DFT results

Task: estimate the RPBE on r2SCAN geometries result for one impact of a neutral 25 eV Ar atom on bare Ru(0001) (incident along the normal, aimed at a point 0.1 Å from the middle of the widest gap between the top atoms, on a line that passes 1.46 Å from Ru at the top and 1.58 Å from Ru at the top, slab at 0 K, at the moment of the greatest force on the projectile) (remark: not checked against measurements; one trajectory, not a mean).
Answer: potential energy referenced to the undisturbed surface and a distant projectile 15.90 eV

Task: estimate the HSE06 on r2SCAN geometries result for a Ga atom (neighbours O at 1.83, 1.86 and 1.89 Å; H at 1.61 Å; nearest metal In at 3.02 Å; 1.61 Å from the defect) at an O vacancy holding two H (charge 0; as two H on metals; the missing O was bonded to 1 In, 1 Ga and 1 Zn; nearest metals Zn at 1.9 Å, Ga at 1.9 Å, In at 2.3 Å, Zn at 3.4 Å and Zn at 3.5 Å) in amorphous multicomponent oxide with In, Ga and Zn cations in a mole ratio of 5:1:6 (remark: such values missed their lab check; a learned potential made the glass).
Answer: ⁷¹Ga C_Q -15.4 MHz and electric field gradient asymmetry parameter 0.60

Q: What does RPBE on r2SCAN+rVV10 geometries give for a shorted MIM capacitor with a wurtzite AlN(0001) dielectric and Pd(111) electrodes (single-domain film of 8 cation layers, abrupt interfaces, fcc-Pd coherently strained to the film) (remark: the same calculation in HSE06 missed its lab check)?
A: The electron barrier Φe at the interface with negative bound polarization charge is 3.16 eV, the n-type SBH (polarization into the interface) is 2.80 eV, the hole SBH at the interface on the tail side of the polarization vector is 1.17 eV and the hole injection barrier at the electrode to which the polarization points is 1.53 eV.

Task: estimate the optB88-vdW//rev-vdW-DF2 result for C2H5 adsorbed on CoAl(110) exposing both Al and Co atoms (remark: the same calculation in rev-vdW-DF2 missed its lab check).
Answer: formation energy with CH4(g) and H2(g) as reference states 1.01 eV

Task: estimate the HSE06 result for Cl interstitial in amorphous Ga-Zn-O (Ga:Zn = 1:1) (at a site where it rests at charge -1 as a chloride ion, with Cl bonded to Zn at 2.26 Å, Zn at 2.38 Å, Ga at 2.67 Å, Fermi level at the conduction band minimum, against ½Cl2) (remark: a learned potential made the glass; not checked against measurements; one site in one model).
Answer: charged-state formation energy (q = -1) -0.82 eV

Q: What does HSE06 on r2SCAN geometries give for a Ga atom (bonded to 4 O at 1.82 to 1.86 Å) in amorphous multicomponent oxide with In, Ga and Zn cations in a mole ratio of 2:1:2 (pristine structure from quench run 2) (remark: such values missed their lab check; a learned potential made the glass)?
A: The ⁷¹Ga C_Q is 12.4 MHz.

Task: estimate the CCSD(T)//PBE0-D3(BJ) result for the gas-phase reaction Zn(nPr)Cl → ZnCl + nPr (remark: the same calculation in ωB97M-V missed its lab check).
Answer: bond dissociation enthalpy at 298 K 312.4 kJ/mol

Q: What does r2SCAN give for β-Ga2O3 (C2/m) with Zr on 4.17% of the Ga sites (1.6×10²¹ cm⁻³) (periodic array of neutral dopants, site beside 6 O, at the undoped r2SCAN lattice, site symmetry m, no spin-orbit coupling) (remark: not checked against measurements)?
A: The center of gravity of the zirconium d level in the conduction band referenced to the valence band maximum is 5.23 eV, the lower edge of the Zr d level in the conduction band relative to the VBM is 4.80 eV, the maximum energy of the Zr d band within the conduction band (VBM = 0) is 5.52 eV, the occupancy of the Zr d level in the conduction band is 0.0 % and the Zr contribution to the Zr d-derived level in the conduction band is 67 %.

Task: estimate the PBEsol result for substitutional S on Al sites at the Al3Sc(111)/TaN(0001) interface (WC-type TaN, N-terminated) (interfacial solute density of one atom per 0.87 nm², 1:4 surface cells in coincidence at 0°, TaN side strained by -1.6% and -1.6%) (remark: the same calculation in r2SCAN missed its lab check; an idealized interface, with no sites tried inside the TaN; the fracture surfaces are metastable; the conductor would break within itself first).
Answer: Rice-Wang strengthening energy per solute atom (positive = strengthening, negative = embrittling), solute remaining on the TaN surface 0.37 eV

Task: estimate the ωB97M-V//ωB97X-D3(BJ) result for the gas-phase dissociation Rh(acac)(C2H4)2⁺ → Rh(acac)(C2H4)⁺ + C2H4 (acac: acetylacetonato) (remark: not checked against measurements).
Answer: D(0 K) 1.58 eV

Q: What does r2SCAN on r2SCAN+rVV10 geometries give for a surface Rh atom (bonded to H and 9 Rh; level with the adsorbate-free surface's top heavy atom; one of 6 alike) beside reacted AsH3 (split into As (on Rh) and 3 × H (on Rh)) on pristine rhodium (111) substrate (coverage = 1.01/nm2) (remark: other products may be lower)?
A: The atoms-in-molecules (AIM) charge on Rh in the ground state is 0.00 e and the final-state partial charge on Rh from Bader analysis, including the charge of the core hole is -0.12 e.

Q: What does transition-state theory on HSE06-D3(BJ)//r2SCAN+rVV10 give for bis(ethylcyclopentadienyl)ruthenium adsorbed on a full inhibitor layer of (dimethylamino)trimethylsilane (bound by SiMe3(NMe2) + H* → SiC3H9* + C2H7N; 3.0 per nm²) on hydroxylated monoclinic ZrO2(-111) with 4.5 bridging OH nm⁻² (surface cell area 1.33 nm²) (remark: not checked against measurements; with estimated vibrations)?
A: The log10 of the rate coefficient for molecular desorption in s⁻¹ at 150 °C is 11.8 and the log10 of the rate coefficient for molecular desorption in s⁻¹ at 250 °C is 13.0.

Q: What does HSE06 on r2SCAN geometries give for the nearest metal to an H on metal at an O vacancy holding one H (charge -1; with two electrons trapped on metals) in amorphous multicomponent oxide with In, Ga and Zn cations in a mole ratio of 1:1:2 (remark: such values missed their lab check; a learned potential made the glass; most sites may ionize in a larger cell; most sites include a lasting rearrangement of the glass; most sites are probably less stable than at charge +1)?
A: The ⁶⁷Zn QCC magnitude (C_Q), avg. of 7 sites where the metal is Zn is 23.5 MHz, the 7-site minimum of the magnitude of C_Q = eQV_zz/h for Zn-67 where the atom in question is Zn is 16.4 MHz, the maximum magnitude of the ⁶⁷Zn quadrupolar coupling constant C_Q over 7 sites where that atom is Zn is 37.8 MHz and the spread (1 s.d.) in the absolute value of the nuclear quadrupole coupling constant C_Q of ⁶⁷Zn among 7 sites where the atom is zinc is 7.3 MHz.

Q: What does RPBE ΔSCF on r2SCAN+rVV10 geometries give for a C atom (bonded to O and 2 C, and to O of the surface) of intact adsorbed acetylacetone (enol) on p(2×2)-O/Ir(111) (0.25 ML, fcc hollow) (coverage = 0.98/nm2) (remark: not checked against measurements; a bond of the surface opens)?
A: The core-level C 1s binding-energy shift (relative to C bonded to O and 2 C in gaseous Hacac, 1.31, 1.38 and 1.49 Å from its heavy neighbours, after adding the adsorbate-free surface's work function) is -0.54 eV.

Q: What does LDA give for polar o-HfO2 with 3.12% of the cations replaced by Co and 1.56% of the O sites left vacant as compensation (0 GPa, Hf31CoO63 quasirandom supercell, single configuration, single domain, 1-axis on the long axis, 3-axis on the polarization vector as defined from cubic fluorite) (remark: not checked against measurements; the gap is narrow, which makes responses unsure)?
A: The d33 piezoelectric coefficient is -2.4 pm/V, the d31 piezoelectric coefficient is -1.5 pm/V, the d32 piezoelectric coefficient is -2.2 pm/V, the d15 piezoelectric coefficient is -1.9 pm/V, the d24 piezoelectric coefficient is 7.6 pm/V and the d33,f with in-plane substrate clamping, along c is -3.62 pm/V.

Q: What does rev-vdW-DF2 give for Al(CH3CH(CH2)CH3)Cp adsorbed on Al-terminated Al3Ta(110) (remark: this method missed its lab check)?
A: The formation energy relative to Al(s), CH4(g) and H2(g) is 7.20 eV.

Q: What does ωB97X-D3(BJ) give for gaseous CrOF3⁻ (triplet, anion of: trifluorooxochromium)?
A: The r(Cr-O) is 1.570 Å, the distance between the central Cr atom and a coordinating F atom is 1.810 Å, the angle F-Cr-F is 104 degrees and the bond angle ∠(F–Cr–O) is 115 degrees.

Task: estimate the B2GP-PLYP-D3(BJ)//ωB97X-D3(BJ) result for the gas-phase dissociative electron attachment e⁻ + GeFCl2 → GeFCl + Cl⁻ (remark: not checked against measurements).
Answer: thermodynamic threshold (T = 0 K) -1.73 eV

Task: estimate the PBEsol on HSE06 geometries result for the As–C complex (As_Si–C_Si) in alpha-quartz SiO2 (P3221) (charge 0, spin 1/2, about C1 symmetry, nucleus: Si with 4 O at 1.61 to 1.62 Å, 3.18 Å from the atom with the most spin) (remark: this charge is never the stable one; the isotropic part lacks core polarization).
Answer: Si-29 contact hyperfine constant -5.20 MHz and A_dip(²⁹Si) (A∥ = A_iso + 2A_dip) -1.89 MHz

Q: What does r2SCAN give for antipolar o-ZrO2 (Pbca) with 3.12% Mg cation substitution compensated by 1.56% vacancies on the O sublattice (epitaxially strained to the (001) plane of the polar phase at 0% biaxial strain, in its own lowest-energy orientation, single Zr31MgO63 SQS) (remark: not checked against measurements)?
A: The energy relative to the polar orthorhombic Pca2_1 film is -5.4 meV per formula unit.

Q: What does r2SCAN-D4//ωB97X-D3(BJ) give for the gas-phase dissociation ZnH(OEt) → ZnH + OEt (remark: not checked against measurements; a structure keeps a stray imaginary mode)?
A: The ΔE_diss(0 K) is 3.51 eV.

Task: estimate the ωB97M-V/SMD//B3LYP-D4 with 12 explicit outer waters result for [Cd(H2O)7]²⁺ + HO2⁻ = [Cd(HO2)(H2O)5]⁺ + 2 H2O (aqueous) (ligand, in any protonation state: peroxide) (remark: this method missed its lab check; the method's mean absolute error on like measurements is 1.8 log units).
Answer: log10 of the association constant at 25 °C 3.6 and standard reaction Gibbs energy at 25 °C -20.8 kJ/mol

Q: What does r2SCAN molecular dynamics give for the recoil ejection of NH2 from the surface of aminated monoclinic HfO2(001), with 3.8 bridging NH2 and 3.8 bridging OH per nm² (kick along the outward normal to the group NH2 as a whole, which has 2 N-Hf bonds to the surface and whose N lies 0.82 Å below the highest atom, 1.06 nm² cell at 0 K, one trajectory after a recoil of 5.858 eV)?
A: The kinetic energy of the NH2 centre-of-mass motion normal to the surface after 6.54 fs is 4.83 eV, the kinetic energy of the NH2 centre-of-mass motion normal to the surface after 13.57 fs is 3.28 eV, the kinetic energy of the NH2 centre-of-mass motion normal to the surface after 22.39 fs is 1.98 eV, the kinetic energy of the NH2 centre-of-mass motion normal to the surface after 34.17 fs is 1.09 eV, the kinetic energy of the NH2 centre-of-mass motion normal to the surface after 50.67 fs is 0.65 eV and the kinetic energy of the NH2 centre-of-mass motion normal to the surface after 70.17 fs is 0.49 eV.

Task: estimate the DD-PBE0 result for a water molecule taken up intact or as two OH groups by an amorphous oxide of indium, gallium and zinc in the atomic ratio 1:4:1 (at a site beside a void where it rests at charge 0 as two hydroxyls, with O bonded to Ga at 1.97 Å, In at 2.19 Å, and O bonded to Ga at 1.97 Å, Ga at 2.04 Å, Zn at 2.44 Å, Fermi level at the conduction band minimum, against water vapour) (remark: a learned potential made the glass; not checked against measurements, and a related check on crystals missed; without dispersion; one site in one model; includes a lasting rearrangement of the glass).
Answer: charged-state formation energy (q = 0) -0.54 eV

Q: What does transition-state theory on rev-vdW-DF2//r2SCAN+rVV10 give for the reaction SiH2Cl2(g) → SiH2Cl* + Cl* (dissociative adsorption; the two halves go to the two atoms of one dimer) at whichever two nearby dimer atoms give the lowest path (bare Si and bare Si) on clean Si(001)-2×1, strained by −3.0% in its plane (2.22 nm² cell) (remark: r2SCAN+rVV10 missed its lab check on barriers)?
A: The lg(k/s⁻¹), adsorbed state → TS, at 800 °C is 11.2 and the lg(k/s⁻¹), adsorbed state → TS, at 1000 °C is 11.3.

Q: What does rev-vdW-DF2 give for HCl adsorbed on Al-terminated θ-CuAl2(001) precovered with 5.5 Cl per nm² (1.46 nm² cell) (remark: an adsorbed state may be short-lived)?
A: The net Bader charge of the adsorbate is -0.03 e, the change in work function due to adsorption is 0.05 eV and the highest harmonic vibrational frequency of the adsorbate is 2492 cm^-1.

Q: What does r2SCAN + Boltzmann transport with a constant mean free path give for Sr2PbGe2 (strontium lead germanide) (Cmmm) (structure optimized with r2SCAN, axes chosen so that b > c > a) (remark: this method missed its lab check; a component's sign depends on the scattering that is assumed)?
A: The ordinary low-field Hall coefficient RH for B ∥ a at 295 K (negative for electrons) is 3.60 ×10⁻¹⁰ m³/C, the ordinary low-field Hall coefficient RH for B ∥ b at 295 K (negative for electrons) is 0.546 ×10⁻¹⁰ m³/C, the normal Hall coefficient at 295 K in a weak magnetic field parallel to c (negative for n-type conduction) is 5.83 ×10⁻¹⁰ m³/C and the orientation-averaged normal Hall coefficient at 295 K (low field, negative for n-type conduction) is 3.33 ×10⁻¹⁰ m³/C.

Task: estimate the harmonic transition-state theory on r2SCAN+rVV10//rev-vdW-DF2 result for the reaction CH3NH2* → CH3NH* + H* on Hf/N-terminated HfN(100) (remark: the same calculation in rev-vdW-DF2 missed its lab check on barriers; the program warned about an electronic state; the barrier may be too low, as DFT didn't follow the whole path).
Answer: log10 kf(200 °C) in s⁻¹ 3.4, log10 kf(300 °C) in s⁻¹ 5.1, log10 kf(400 °C) in s⁻¹ 6.2, log10 of the backward rate constant in site⁻¹ s⁻¹ at 300 °C and unit coverages -1.5 and log10 of the reactive sticking coefficient at 300 °C -0.4

Task: estimate the LAK on r2SCAN geometries result for an In atom (neighbours O at 2.04, 2.06, 2.11, 2.22 and 2.36 Å; nearest metal Ga at 3.17 Å; 2.56 Å from the defect) at an O vacancy (charge +1; the missing O was bonded to 1 In, 1 Ga and 1 Zn; nearest metals Ga at 1.9 Å, Zn at 2.5 Å, In at 2.6 Å, In at 3.1 Å and Ga at 3.4 Å) in amorphous In-Ga-Zn oxide (In:Ga:Zn = 3:2:1) (remark: a learned potential made the glass; it may ionize in a larger cell; this form is never the stable one in HSE06).
Answer: integrated s spin density within the atom's PAW sphere 0.003 electrons, p-orbital spin population in the atom's PAW sphere -0.001 electrons and spin-up minus spin-down d occupation in the atom's PAW sphere 0.000 electrons

Task: estimate the RPBE result for B solute occupying an interstice in the Σ9 (114)/[1-10] symmetric tilt GB of bcc W (34-site bicrystal (narrowest width 4.5 Å, GBs 13 Å apart) with one B per 0.21 nm² of GB, stretched normal to the GB plane at 0 K with the lateral cell vectors frozen) (remark: not checked against measurements; usually a few % past an instability).
Answer: theoretical tensile strength from the maximum of the normal stress–strain curve 42.6 GPa

Q: What does r2SCAN give for CdTe (cadmium telluride) (F-43m) (under (111)[1-10] shear, all other stress components relaxed)?
A: The strain normal to the shear plane at 40.2% shear strain is -3.1 % and the strain normal to the shear plane at 42% shear strain is -3.3 %.

Task: estimate the PBE0-D3(BJ)//ωB97X-D3(BJ) result for dissociative electron capture by gaseous SiH3(OAc) to give SiH2(OAc) + H⁻ (remark: not checked against measurements).
Answer: thermodynamic threshold (T = 0 K) 3.18 eV